r2SCAN meta-GGA gives Ga1 Gd1 Mg1 (space group P-62m, #189) a formation energy per atom of -0.5 eV atom⁻¹. DFT-LDA predicts that Er5 Sb2 Si2 (space group Cmce, #64) has a formation energy per atom of -1.0 eV atom⁻¹. DFT (PBE) predicts that Hf3Ir (space group Pm-3n) has a formation energy per atom of -0.4 eV atom⁻¹. r2SCAN meta-GGA predicts that PdBi (space group Cmc21) has a formation energy per atom of -0.3 eV atom⁻¹. HSE06+D3 predicts that Bi1 Na1 O2 (space group Cc, #9) has a formation energy per atom of -1.4 eV atom⁻¹. r2SCAN meta-GGA predicts that BiNi9TeS8 (space group P4/mmm) has a formation energy per atom of -0.4 eV atom⁻¹. r2SCAN meta-GGA predicts that Mo1 Ni2 P4 W1 (space group Pmmn, #59) has a formation energy per atom of -0.6 eV atom⁻¹. r2SCAN meta-GGA predicts that N3 Nb1 P1 (space group C2/c, #15) has a formation energy per atom of -0.8 eV atom⁻¹. r2SCAN meta-GGA gives BiOF (space group P4/nmm) a formation energy per atom of -1.8 eV atom⁻¹. r2SCAN+rVV10 gives Li2ZrF6 (space group P-31m) a formation energy per atom of -3.7 eV atom⁻¹. r2SCAN meta-GGA predicts that Al1 Mn1 Ru1 (space group Cmmm, #65) has a formation energy per atom of -0.5 eV atom⁻¹. r2SCAN meta-GGA predicts that Ca1 In4 La1 (space group P6_3/mmc, #194) has a formation energy per atom of -0.6 eV atom⁻¹. DFT (PBE) gives N2 U1 V1 (space group Pnma, #62) a formation energy per atom of -1.3 eV atom⁻¹. r2SCAN+D4 predicts that Br4 P2 S2 (space group P1, #1) has a formation energy per atom of -0.3 eV atom⁻¹. r2SCAN meta-GGA gives Bi1 Pb1 Zr4 (space group I4mm, #107) a formation energy per atom of -0.4 eV atom⁻¹. r2SCAN+U gives Ba2CoMnO6 (space group P2/c) a formation energy per atom of -2.2 eV atom⁻¹. r2SCAN+rVV10 gives Fe1 Ga2 S4 (space group I-4, #82) a formation energy per atom of -0.7 eV atom⁻¹. r2SCAN meta-GGA predicts that Ge1 Si1 W4 (space group I422, #97) has a formation energy per atom of 0.1 eV atom⁻¹. r2SCAN meta-GGA predicts that Cr1 La2 Mn1 O6 (space group P2_1/c, #14) has a formation energy per atom of -3.1 eV atom⁻¹. r2SCAN meta-GGA gives La2 O2 Te1 (space group I4/mmm, #139) a formation energy per atom of -3.3 eV atom⁻¹. r2SCAN+rVV10 predicts that Cl4 Hg1 N2 Ti2 (space group Pc, #7) has a formation energy per atom of -1.5 eV atom⁻¹. r2SCANh gives Ba2Hf3O8 (space group I-4m2) a formation energy per atom of -3.7 eV atom⁻¹. DFT (PBE) gives Ag1 F8 Ir1 (space group P42_12, #90) a formation energy per atom of -1.4 eV atom⁻¹. r2SCAN meta-GGA gives GdZnAsO (space group P4/nmm) a formation energy per atom of -2.0 eV atom⁻¹.